Computed values

AuCd2In2Rh in P4/mmm, no. 123 / r2SCAN / D_calc 9.412 g/cm3 / average nearest-neighbor distance 2.744 angstrom
AlLaMgY in P4/nmm, no. 129 / r2SCAN / D_calc 4.215 g/cm3 / average nearest-neighbor distance 3.253 angstrom
LaSc3Se6 in Imm2, no. 44 / r2SCAN / D_calc 4.805 g/cm3 / average nearest-neighbor distance 2.681 angstrom / cell parameter a 7.364 angstrom / unit cell dimension b 10.16 angstrom / c 6.903 angstrom / ⟨dNN⟩ (Se site, 3-fold coordination) 2.701 angstrom
AsLi6P in P-6m2, no. 187 / PBEsol / D_calc 2.035 g/cm3 / average nearest-neighbor distance 2.483 angstrom / cell parameter a 4.269 angstrom / c 7.625 angstrom / ⟨dNN⟩ (P site, 11-fold coordination) 2.636 angstrom
Ge2O8SiTi in Cmmm, no. 65 / r2SCAN / D_calc 5.239 g/cm3 / average nearest-neighbor distance 1.838 angstrom / cell parameter a 6.194 angstrom / unit cell dimension b 6.247 angstrom / c 5.721 angstrom / ⟨dNN⟩ (Ti site, 6-fold coordination) 1.943 angstrom
ClRuTe in P-1, no. 2, 62% unlike-species pairs, P-1 ordering / r2SCAN+rVV10 / D_calc 6.293 g/cm3 / average nearest-neighbor distance 2.434 angstrom / cell parameter a 6.766 angstrom / unit cell dimension b 6.828 angstrom / c 6.860 angstrom
HfNi7 in P-6m2, no. 187 / r2SCAN / D_calc 10.54 g/cm3 / average nearest-neighbor distance 2.472 angstrom / cell parameter a 5.100 angstrom / c 4.122 angstrom / ⟨dNN⟩ (Hf site, 12-fold coordination) 2.569 angstrom
CrFe5In2 in I4/mmm, no. 139 / PBEsol / D_calc 8.823 g/cm3 / average nearest-neighbor distance 2.487 angstrom / cell parameter a 4.251 angstrom / ⟨dNN⟩ (In site, 14-fold coordination) 2.841 angstrom
Ga2GeIr4SiSr4 in I4mm, no. 107 / r2SCAN / D_calc 8.094 g/cm3 / average nearest-neighbor distance 2.690 angstrom / cell parameter a 6.042 angstrom / c 15.28 angstrom / average distance from the Sr site to its first coordination shell 3.277 angstrom
CoFeSiTi in P4_222, no. 93 / PBEsol / D_calc 6.955 g/cm3 / average nearest-neighbor distance 2.419 angstrom / cell parameter a 5.687 angstrom / c 5.633 angstrom
Ga2HfZr in I4_1md, no. 109 / r2SCAN / D_calc 9.052 g/cm3 / average nearest-neighbor distance 2.658 angstrom
AuIn2Ni5 in I4/mmm, no. 139 / PBEsol / D_calc 11.16 g/cm3 / average nearest-neighbor distance 2.634 angstrom / cell parameter a 5.477 angstrom / c 7.142 angstrom / ⟨dNN⟩ (Au site, 12-fold coordination) 2.669 angstrom
YNi4SnAl2 in R-3m / r2SCAN / D_calc 6.618 g/cm3 / average nearest-neighbor distance 2.493 angstrom / cell parameter a 4.064 angstrom / c 26.12 angstrom / ⟨dNN⟩ (Sn site, 8-fold coordination) 2.654 angstrom
FeCo2Ru5 in Cmmm / PBEsol (remark: not the ground state) / D_calc 11.53 g/cm3 / average nearest-neighbor distance 2.559 angstrom / cell parameter a 7.278 angstrom / unit cell dimension b 7.345 angstrom / c 3.659 angstrom / ⟨dNN⟩ (Ru site, 12-fold coordination) 2.588 angstrom
As5BiS2Te7 in Cm, no. 8 / rVV10 / D_calc 5.871 g/cm3 / average nearest-neighbor distance 2.769 angstrom / cell parameter a 21.52 angstrom / unit cell dimension b 4.126 angstrom / c 10.07 angstrom / conventional unit-cell parameter β 102.7 deg
AlCo3W2 in P4/mmm, no. 123 / r2SCAN / D_calc 12.86 g/cm3 / average nearest-neighbor distance 2.521 angstrom / cell parameter a 2.684 angstrom / c 10.24 angstrom / ⟨dNN⟩ (W site, 14-fold coordination) 2.759 angstrom